First-principles data

Task: estimate the r2SCAN result for half-Heusler LiMgAs.
Answer: lowest antisite pair formation energy 0.34 eV

Task: estimate the r2SCAN result for Cu$_{2}$CdSnS$_{4}$ [No. 31].
Answer: lowest antisite pair formation energy 0.27 eV